Simulation summary

When Sc2InN (space group Cmcm, No. 63) is calculated with DFT (r2SCAN), the unit-cell parameter a is 3.271 Å, the lattice parameter b is 18.23 Å, the lattice parameter c is 4.521 Å, the density ρ is 5.389 g/cm^3, the mean nearest-neighbour (NN) spacing is 2.374 Å and the minimum nearest-neighbour distance is 2.223 Å.

When CaSnO3 (space group R-3) is calculated with MACE-MPA-0 (machine-learned potential), the E_form is -2.42 eV/atom.

When the (100) surface of Au2In2Bi (space group Cmc21) (8.6 Å film) is calculated with N12, the work function Φ is 3.90 eV.

We ran vdW-DF-cx on the Sc2O(100) surface (space group I4_1/amd, No. 141) (10.9 Å thin film) (remark: doubtful: it includes the strain energy of another functional's geometry) and found that its surface energy per unit area is 1.53 J/m².

When sodium bismuth double tungstate (space group C2/m, No. 12) is calculated with hybrid DFT (HSE06), the mean bond length at the Na site for 2-fold coordination is 2.318 Å.

We ran hybrid DFT (HSE06) on the dicalcium cuprate(100) surface (space group Immm, No. 71) (9.7 Å thin film) (remark: doubtful: it includes the strain energy of another functional's geometry) and found that its surface energy per unit area is 1.46 J/m².

When ZrPo (space group P6_3/mmc, No. 194) is calculated with DFT (PBEsol) (remark: doubtful), the ⟨vF⟩ is 3.572 10⁵ m/s.

We ran hybrid DFT (HSE06) on In2Al5P4As3 (space group R3m, No. 160) and found that its calculated largest energy gap near the Fermi level is 1.411 eV and its calculated ε(lowest unoccupied) − ε(highest occupied) is 1.411 eV.

When Cu3AgSb4 (space group Cm, No. 8) is calculated with r2SCAN-L (remark: doubtful: it includes the strain energy of another functional's geometry), the E_form is 0.20 eV/atom.

When a neutral C vacancy in TaNbC (space group P3m1, No. 156) (supercell of 27 atoms) is calculated with DFT (PBEsol), the electronic density of states near the Fermi level (within about 0.4 eV) is 0.496 states/eV per atom.

We ran BLYP on Y4SnN2S (space group P-6m2, No. 187) and found that its electronic density of states near the Fermi level (within about 0.4 eV) is 0.334 states/eV per atom.

Experimentally, undoped Mg2SiO4 (forsterite, Pnma) has a band gap of 8.8 eV (298 K, approximate value). We ran DFT (PBEsol) on an As-for-Si substitution in wadsleyite (dimagnesium silicate) (space group Imma, No. 74) (1 in every 4 substituted) and found that its calculated largest energy gap near the Fermi level is 2.331 eV and its calculated ε(lowest unoccupied) − ε(highest occupied) is 0.107 eV.